First-principles data

Al3RuHf2 (P63/mmc)
functional: r²SCAN+SOC
density of states within about 0.4 eV of the Fermi energy: 0.665 states/eV per atom

cubic TaSrO3, +4.5% (110) biaxial strain
functional: DFT-HSE06
calculated E_g: 0.0 eV

HfFr2Cl6 (P-3m1)
functional: PET-MAD-S 1.6 (machine-learned potential)
mean atomic volume: 32 Å3/atom

RuNb3 (Pm-3n), +1% axial strain in the [111] direction
functional: DFT-HSE06
calculated E_g: 0.0 eV

Sb6TeO12 (R-3)
functional: DFT (LDA)
remark: doubtful
average electron effective mass: 2.15 m_e

Ti3SiC4 (P-6m2)
functional: DFT-HSE06
remark: doubtful: it includes the strain energy of another functional's geometry
E_form: 0.2 eV atom⁻¹

PtIrFe6Ti8 (I4/mmm)
functional: PET-OMat-S (machine-learned potential)
second-order elastic constant C44: 68.52 GPa
ν_H: 0.330
longitudinal wave speed c_L in a polycrystal: 5.708 km s⁻¹
transverse acoustic velocity v_T in polycrystalline form: 2.873 km s⁻¹
elastic Debye temperature θ_D: 402.4 K

Hf3CrSe8 (P-3m1)
functional: r²SCAN+rVV10
E_form: -1.3 eV atom⁻¹

NiCo2FeMn (Fmm2), +2.4% (001) biaxial strain
functional: DFT-PBEsol
lattice constant a: 2.860 Å
unit-cell edge length b: 3.979 Å
c-axis length: 19.23 Å
crystallographic density D_x: 8.723 g/cm^3
average nearest-neighbour interatomic distance: 2.391 Å
shortest bond length from Co to its first coordination sphere: 2.386 Å

Ti5Sc3N8 (R-3m), +2% axial strain in the [1-100] direction
functional: DFT-r2SCAN
lattice constant a: 6.202 Å
c-axis length: 14.97 Å
crystallographic density D_x: 4.915 g/cm^3
average nearest-neighbour interatomic distance: 2.145 Å
shortest bond length from Sc to its first coordination sphere: 2.204 Å
distance from scandium to the furthest atom in its first coordination sphere: 2.231 Å

Al5GaInSb7 (R3m)
functional: PET-OMat-S (machine-learned potential)
mean atomic volume: 31 Å3/atom

MoTaHf2Ge2 (Pmc21)
functional: vdW-DF-C09
remark: doubtful: it includes the strain energy of another functional's geometry
E_form: -0.6 eV atom⁻¹

MgPbPF (P4/nmm)
functional: DD-PBE0
calculated E_g: 1.2 eV

C6H12N2PdS4 (P-1), under an applied pressure of 6 GPa
functional: HSE06+D3
mean atomic volume: 9 Å3/atom

Ga5Mn2Sc (I4/mmm), alternating spin-up and spin-down (101) planes
functional: TM
remark: doubtful: it includes the strain energy of another functional's geometry
total energy relative to the ferromagnetically initialized calculation: 271.3 meV per Mn atom

ordered Cu2HgSn0.5Ge0.5S4 (Amm2)
functional: DFT-PBEsol
calculated E_g: 0.0 eV